- ScInB2N4 in No. 121: r2SCAN+D3(BJ) (remark: without LO-TO splitting) maximum zone-center phonon frequency (no LO-TO splitting) 872 cm⁻¹
- Zn2BeTe3 in No. 156, 1 GPa: HSE06 (remark: without LO-TO splitting) maximum zone-center phonon frequency (no LO-TO splitting) 481 cm⁻¹
- Ta2MoN3 in R32, +2% uniaxial strain along [0001]: PET-MAD-S 1.6 (machine-learned potential) (remark: without LO-TO splitting) maximum zone-center phonon frequency (no LO-TO splitting) 517 cm⁻¹
- Ga3N2P in No. 119: LDA (remark: without LO-TO splitting) maximum zone-center phonon frequency (no LO-TO splitting) 599 cm⁻¹